Computed values

## CCHCHC(CH)CHC(a) → CCHCHC(C)CHC(a) + H(a) on the Ru(0001) facet
rev-vdW-DF2 results
remark: not checked against measurements
energy change of the surface reaction, each species adsorbed on its own: -0.23 eV